TiAlN2 (I4_1/amd), Cl at a vacancy trap on the Ti sublattice, Cl among 6 N, 3 Ti and 1 Al, with one Al atom shifted from its lattice site to one of Ti, including vacancy formation, Cl2 gas as the Cl source, removed Ti referred to pure Ti; r2SCAN (remark: not checked against measurements); solution energy without ZPE correction: 8.02 eV; zero-point-corrected energy of solution ΔE_sol: 8.07 eV